First-principles data

crystal; space group; case; functional; volume per atom [Å3/atom]
ordered WGe0.5Si1.5; Cm, No. 8; under biaxial strain of -2.4% in the (001) plane; PBE; 14
Mo2CrC2; P4/mbm, No. 127; -; PBE; 10
TiTaRu2; Fm-3m, No. 225; at 6 GPa; SevenNet-0 (machine-learned potential); 15
In6As; R-3m, No. 166; -; PET-OMAD-S (machine-learned potential); 33
Mg2HgS2Se; P3m1, No. 156; -; LDA; 24
In2V2O3S3; C2; -0.8% biaxial strain in the (001) plane; PBE; 17
Cd3Hg3Be5ZnS12; P31m; -1.5% biaxial strain in the (0001) plane; MACE-MPA-0 (machine-learned potential); 20
ZrVN2; P-6m2, No. 187; -; TPSS; 10